Calculated properties

Compound & Space group & Method & Mean atomic volume [Å³ per atom] \\
\hline
Hg1 S1 Te1 Zn1 & I212121 & vdW-DF3-opt2 & 27.0 \\